Computed values

formula  system  theory  remark  passivation reaction energy (negative if exothermic) exchanging atoms with F2 molecules (Fermi level at mid-gap of GaN) [eV]  passivation reaction energy (negative if exothermic) from HF, releasing 1/2 H2 (Fermi level at mid-gap of GaN) [eV]
N dangling bond (backed by two Si) with added F near the interface of Si$_{3}$N$_{4}$ on the polar faces of GaN  Si$_{3}$N$_{4}$/GaN interface #2 (N-polar, (000-1)), 1.8 Å on the amorphous Si$_{3}$N$_{4}$ side  DFT-HSE06  one site in one model; the site was built around H, so may be tight; a lower structure may be missing; the passivant doesn't stay bonded at the defect; the defect moves or rebonds away from this site; not checked against measurements  -2.41  0.50